First-principles data

W2V2O11 (Pnma), non-spin-polarized / r2SCAN+U / volume 14.7 Å³ per atom
Ag2Te2O7 (Imma) / r2SCAN meta-GGA / volume 12.8 Å³ per atom
Fe16MnTi7Si8 (R3m) / r2SCAN meta-GGA / volume 11.2 Å³ per atom
MgK2S2 (Ibam) / HSE06 hybrid DFT / volume 27.8 Å³ per atom
InGa2Sb3 (Cc) / r2SCAN+rVV10 / volume 30.4 Å³ per atom
ordered Ba0.5Sr1.5ScTaO6 (Pn-3) / r2SCAN meta-GGA / volume 13.3 Å³ per atom
TaTiPbTlS6 (P21/m) / r2SCAN meta-GGA / volume 22.9 Å³ per atom
NpGd2O6 (Immm) / r2SCAN+U / volume 12.9 Å³ per atom